## reaction of [Zr(OH)2(H2O)6]²⁺ with C5H8O2 in water to give [Zr(C5H7O2)(OH)(H2O)4]²⁺ and 3 H2O, ligand, in any protonation state: acetylacetonate
LC-ωPBE-D3(BJ)/SMD//B3LYP-D4 with no outer waters results
remark: not checked against measurements, and ωB97M-V/SMD's mean absolute error on binding constants is 8.1 log units
base-10 logarithm of the equilibrium constant at 25 °C: 9.0

## 4H-carborundum, interstitial C (C_i), spin magnetic moments of 1 and 2 μB in charge states +1 and 0, respectively
r²SCAN + one-dimensional multiphonon theory with HSE06 coupling results
remark: the spin is unsure; from an extrapolated curve; other routes probably dominate; such values missed their lab check badly, and real capture can be far faster
electron capture cross section by direct multiphonon emission at room temperature for the defect in charge state +1: 4.5e-18 cm²